First-principles data

Rb2K2AuBr2Cl (No. 10)
functional: hybrid DFT (HSE06)
electron effective mass: 0.67 m0

Mn2GeBr6 (No. 12)
functional: HISS
direction-averaged hole mass mh (harmonic mean): 1.026 m0
largest local spin magnetic moment μ_spin: 4.691 μ_B

Cu2CdIn2Se5 (No. 8), -0.8% biaxial strain in the (001) plane
functional: hybrid DFT (HSE06)
calculated energy gap: 0.62 eV

W2RuPd2Si4 (P3m1)
functional: DFT (PBEsol)
incompressibility: 181 GPa

NpB6 (neptunium hexaboride) (No. 123)
functional: hybrid DFT (HSE06)
largest local spin magnetic moment μ_spin: 3.745 μ_B

TiCr2AlC2 (chromium titanium aluminum carbide) (No. 194)
functional: MACE-MPA-0 (machine-learned potential)
incompressibility: 210 GPa

S (sulfur) (No. 15), +1.5% biaxial strain in the (100) plane, other dimensions held
functional: r²SCAN+D3(BJ)
direction-averaged hole mass mh (harmonic mean): 1.899 m0
E_strain: 0.501 meV atom⁻¹
average of the two in-plane principal stresses (tension taken as positive): 0.322 GPa

KCN (Cc), at 2 GPa
functional: hybrid DFT (HSE06)
calculated energy gap: 6.47 eV

Sb2AsTe (No. 12), +3% shear strain between [010] and [100]
functional: DFT (r2SCAN)
nearest-neighbor distance averaged over all atoms: 2.962 Å
distance from arsenic to the closest atom in its first coordination shell: 2.898 Å
maximum first-shell bond length around arsenic: 3.061 Å

CuSO4 (I-4), on the lattice of AgSO4
functional: AM05
remark: doubtful: the gap is so narrow that the bands may be crossed or inverted
calculated energy gap: 0.09 eV

Zr3PtNiAgAl3 (No. 174)
functional: MACE-MPA-0 (machine-learned potential)
G_VRH: 42.61 GPa
polycrystalline Young's modulus (Hill): 115.0 GPa
second-order elastic constant C11: 180.3 GPa
second-order elastic constant C12: 88.53 GPa
second-order elastic constant C13: 115.7 GPa
second-order elastic constant C33: 144.0 GPa

NaFeF3 (Cmcm)
functional: WC
magnetic moment per atom: 0.80 μ_B/atom

AuPTe (No. 8), +1.2% uniaxial strain along [010]
functional: PET-OMat-S (machine-learned potential)
remark: doubtful: it relaxed to a cell whose proportions differ from the given one's by over 8%
E_strain: 1.342 meV atom⁻¹
stress along the uniaxial loading direction (positive for tension): 1.353 GPa

TaRuNi4 (No. 216)
functional: DFT (PBEsol)
mean atomic volume: 11.8 Å3/atom

α-Bi2O3 (P21/c), +2% uniaxial strain along [100]
functional: HLE16
calculated energy gap: 3.04 eV
experimental value: unstrained Bi2O3 (α, monoclinic, P21/c): band gap 2.85 eV

C4H5NO4S (No. 2), +1.5% biaxial strain in the (001) plane
functional: r²SCAN+rVV10
E_strain: 0.314 meV atom⁻¹
average of the two in-plane principal stresses (tension taken as positive): 0.346 GPa

C28H14O6 (No. 14), at 4 GPa
functional: r²SCAN+D3(BJ)
direction-averaged hole mass mh (harmonic mean): 1.797 m0

MnCo2Pb (No. 225), -1.5% uniaxial strain along [001]
functional: DFT (r2SCAN)
mean atomic volume: 14.0 Å3/atom

C3H5NS2 (No. 2)
functional: HSE06+BSE
exciton binding energy (lowest direct state): 1.652 eV
lowest dipole-allowed exciton energy: 3.138 eV

Ru3CoAgAl4 (No. 42), +2.4% biaxial strain in the (001) plane
functional: SevenNet-l3i5 (machine-learned potential)
E_strain: 8.362 meV atom⁻¹
average of the two in-plane principal stresses (tension taken as positive): 3.991 GPa

MnIr2Al4 (No. 166)
functional: hybrid DFT (HSE06)
magnetic moment per atom: 0.49 μ_B/atom

In4NAs3 (Pmm2)
functional: DFT (r2SCAN)
reflectance at 589 nm: 33.18 %
n at 589 nm: 3.416
589 nm extinction coefficient: 0.973
n at 193 nm: 1.543
193 nm extinction coefficient: 2.329

Ti3GeN2 (No. 194)
functional: WC
remark: doubtful: it includes the strain energy of another functional's geometry
E_f: -1.68 eV atom⁻¹

CdMgZn3O5 (No. 1), -2.4% uniaxial strain along [010]
functional: hybrid DFT (HSE06)
calculated energy gap: 2.40 eV